Calculations on Au7Ag2In2 (110) [C2/m] (12.4 Å thick layer) with HISS yield a computed band gap of 0.0 eV.